Calculated properties

HSE predicts that a rhenium atom occupying a tin lattice site in rutile tin dioxide [P4₂/mnm] (in its lowest form at each charge) (remark: the supercell may bias an open shell's anisotropy; not checked against measurements) has a CTL (+1/0) referenced to the valence band edge, cell volume changed hydrostatically by -1.5% of 2.547 eV, a CTL (+1/0) referenced to the valence band edge, cell volume changed hydrostatically by +1.5% of 2.464 eV, an ε(+1/0) − E_VBM at -2% biaxial (001) strain of 2.596 eV, an ε(+1/0) − E_VBM at +2% biaxial (001) strain of 2.448 eV, a defect level E(+1/0) − Ev, uniaxially stressed along [100] to -1% strain of 2.513 eV and a defect level E(+1/0) − Ev, uniaxially stressed along [100] to +1% strain of 2.497 eV.
HSE gives a magnesium atom occupying a silicon lattice site adjacent to a nitrogen atom occupying a carbon lattice site in 4H-silicon carbide (in its lowest form at each charge) (remark: not checked against measurements) a CTL (0/-1) referenced to the valence band edge, cell volume changed hydrostatically by -1.5% of 0.757 eV, a CTL (0/-1) referenced to the valence band edge, cell volume changed hydrostatically by +1.5% of 0.751 eV, an ε(0/-1) − E_VBM at -2% biaxial (001) strain of 0.736 eV, an ε(0/-1) − E_VBM at +2% biaxial (001) strain of 0.635 eV, a Fermi level above EV at which the stable charge state changes between 0 and -1, for the lowest-energy defect orientation at -1% strain under uniaxial stress along [100] of 0.739 eV and a Fermi level above EV at which the stable charge state changes between 0 and -1, for the lowest-energy defect orientation at +1% strain under uniaxial stress along [100] of 0.736 eV.